LiInP2Se6 in P-31c
functional: HSEsol
volume: 24 Å³/atom

FeZnS2 in No. 156
functional: r2SCAN
formation energy: -0.7 eV/atom

WRe2B in Pnma
functional: PBE
volume: 13 Å³/atom

PbBiO2I in Pnma
functional: r²SCAN+rVV10
volume: 22 Å³/atom